DFT results

β′-molybdenum trioxide, Na substitutional on Mo (6-fold site), 1 in 8 by r2SCAN+rVV10 → net spin moment of the cell 5 μB, largest spin moment on one atom 1.372 μB
O7SrV3 (Pmmn, #59), Cl substitutional on O (2-fold site), 1 in 28 by DFT (r2SCAN) → net spin moment of the cell 13 μB, largest spin moment on one atom 1.595 μB
tetragonal strontium titanate, Ba substitutional on Ti, 1 in 8 by rVV10 → net spin moment of the cell 1.996 μB, largest spin moment on one atom 0.245 μB
theta-alumina, Mg substitutional on Al (6-fold site), 1 in 12 by DFT-PBEsol (remark: doubtful) → net spin moment of the cell 0.496 μB, largest spin moment on one atom 0.083 μB
akimotoite (magnesium metasilicate) (R-3, #148), Ir substitutional on Mg, 1 in 14 by DFT (LDA) → net spin moment of the cell 0.999 μB
Li7O6Ta (R3, #146), Co substitutional on Li (site 1 of 3), 1 in 14 by AM05 → net spin moment of the cell 2 μB, largest spin moment on one atom 1.927 μB
ScInS3 (Cc), P substituting for S (next to 2 In and 1 Sc), 1 in 18 by r2SCAN+D3(BJ)-ATM → net spin moment of the cell 1 μB, largest spin moment on one atom 0.467 μB
InAl2N3 (R3), Sn substituting for Al (site 2 of 2), 1 in 8 by DFT-PBEsol (remark: doubtful) → net spin moment of the cell 0.097 μB, largest spin moment on one atom 0.018 μB
FeNaO8Se2 (C2/m, #12), Cl substitutional on O (site 3 of 3), 1 in 24 by r2SCAN+rVV10 → net spin moment of the cell 14 μB, largest spin moment on one atom 3.940 μB
SnPtS4 (P-3m1), neutral H interstitial, 36-atom cell by r2SCAN+D3(BJ) (remark: doubtful) → net spin moment of the cell 0.118 μB, largest spin moment on one atom 0.016 μB
O3PdRa (P63mc, #186), Co substitutional on Pd, 1 in 6 by DFT-PBEsol → net spin moment of the cell 1 μB, largest spin moment on one atom 0.599 μB
KYSiS4 (P21), Hf substituting for Y, 1 in 4 by TASK → net spin moment of the cell 1 μB, largest spin moment on one atom 0.651 μB